Calculated properties

| Crystal | Space group | Method | Result |
|---|---|---|---|
| Na2In | C222_1 | r2SCAN meta-GGA | elastic constant (C44) 12.9 GPa; elastic constant (C55) 8.6 GPa; elastic constant (C66) 12.3 GPa |
| RbRu2(P2O7)2 | P-1 | r2SCAN meta-GGA | mean electron effective mass 8.70 m_e |
| La2Pt4SnSi3 | P-4m2 | r2SCAN meta-GGA | nearest neighbours (Pt–Si) 2.42 Å; nearest neighbours (Pt–Sn) 2.61 Å; nearest neighbours (La–Pt) 3.30 Å |
| Ba2ZnS3 | Pnma | r²SCAN+rVV10 | elastic constant (C11) 95.5 GPa; elastic constant (C12) 23.3 GPa; elastic constant (C13) 31.2 GPa; elastic constant (C22) 82.6 GPa; elastic constant (C23) 36.6 GPa; elastic constant (C33) 88.5 GPa |
| C12H21NO | P-1 | r²SCAN+rVV10 | nearest neighbours (H–O) 0.97 Å; nearest neighbours (C–H) 1.09 Å; nearest neighbours (C–N) 1.15 Å; nearest neighbours (C–O) 1.43 Å; nearest neighbours (C–C) 1.46 Å |
| RbC2O2 | C2/m | r2SCAN meta-GGA | gap slope with pressure -42.4 meV/GPa; computed gap slope with log volume 0.77 eV; computed least direct gap slope with log volume 0.43 eV; hydrostatic bulk modulus 18.1 GPa |
| BiMgTeO6 | P-31c | r2SCAN meta-GGA | electrons per atom (filled shells, Bi 6s) 1.5; band centre from the Fermi level (filled shells, Bi 6s) -8.72 eV; electrons per atom (filled shells, Bi 6p) 1.2; band centre from the Fermi level (filled shells, Bi 6p) -4.79 eV; electrons per atom (filled shells, Te 5s) 0.7; band centre from the Fermi level (filled shells, Te 5s) -9.94 eV |
| KNpSnCl6 | P-31c | r²SCAN+rVV10 | energy above hull 84 meV/atom; cohesive energy 3.89 eV/atom; density 3.47 g/cm³; formation energy with spin-orbit coupling -1.947 eV/atom |
| La5RuIr2 | Cm | r2SCAN meta-GGA | resistivity times mean free path along worst axis 44.0 ×10⁻¹⁶ Ω m² |
| NiCu | Cmmm | r2SCAN meta-GGA | reflectance (450 nm) 59 %; reflectance (550 nm) 64 %; reflectance (633 nm) 67 %; reflectance (650 nm) 67 % |
| Mg3Pt4In4 | Immm | r2SCAN meta-GGA | states at Fermi level with spin-orbit coupling 0.38 per eV per atom |
| AgZn6In | Pmm2 | r2SCAN meta-GGA | resistivity times mean free path along worst axis 13.5 ×10⁻¹⁶ Ω m² |
| CsPbPO4 | Pnma | r2SCAN meta-GGA | distance to the next valence band 0.00 eV |
| Ge2Sb2Se5 | P-3m1 | r²SCAN+rVV10 | bulk over shear modulus 1.59; longitudinal sound speed 3.28 km/s; transverse sound speed 1.92 km/s; mean sound speed 2.13 km/s; Debye temperature 215 K; minimum lattice thermal conductivity 0.46 W/(m K) |
| NiP2O7 | P-1 | r²SCAN+U | electron density of states mass 1.4 m_e; effective density of conduction states at 300 K 4.2e+19 per cm³; distance to the next conduction band 0.37 eV; hole mass 8.2 m_e; hole density of states mass 10 m_e; effective density of valence states at 300 K 8.4e+20 per cm³ |
| RaPb2O2Te | P21/m | r²SCAN+rVV10 | formation energy -1.57 eV/atom |